Computed values

Crystal & System & Functional & Remark & Binding energy Eb of the silicon 2p3/2 level with respect to the vacuum level of the surface without adsorbates (calibrated to one measured line) [eV] & Si 2p3/2 relative binding energy (substrate line set to zero) [eV] \\
\hline
Cl–Si(100)(2×1) with one Si–Cl bond per dimer atom & surface Si atom (bonded to Cl and 3 Si; 3.2 Å below the adsorbate-free surface's top heavy atom) beside intact adsorbed RuO4, adsorbed at a surface density of 0.85 × 10¹⁴ per cm² & HSE06 ΔSCF on r2SCAN+rVV10 geometries & its lab check passed, but had no case like this; at best metastable, as a reacted form is lower; a bond of the surface opens & 105.92 & 0.85 \\
amorphous SiO2 surface at a coverage of 4.1 OH per nm² & Si atom (in C3H9Si; bonded to 3 C, and to O of the surface) of the adsorbed product of the step O-H* + SiMe3Cl → O-SiMe3* + HCl, adsorbed at a surface density of 0.69 × 10¹⁴ per cm² & PBEsol ΔSCF on r2SCAN+rVV10 geometries & its lab check passed, but had no case like this; one small patch, and a learned potential made the glass; the surface is metastable, as it has a lower form; the product may have lower forms & 106.53 & -2.06 \\